DFT results

Crystal; Space group; Case; Theory; Result
rhombohedral In2MnO6Sn; R3, No. 146; (11-20) surface, top layer O, then 2 O, from the bulk band edges; HSE; conduction band minimum below the vacuum level 4.90 eV
2H-copper scandium oxide; P6_3/mmc, No. 194; (10-11) surface, top layer half a plane of Sc, then O, from the bulk band edges; r²SCAN; conduction band minimum below the vacuum level 0.85 eV
titanite-type AlCaFO4Si; -; (100) surface, top layer O, then O and CaAlSiF; r²SCAN; surface energy 0.99 J/m^2
tetragonal silver gallium telluride (AgGaTe2); I-42d, No. 122; (101) surface, top layer Ag, then Te, from the bulk band edges; r2SCAN+rVV10; conduction band minimum below the vacuum level 4.25 eV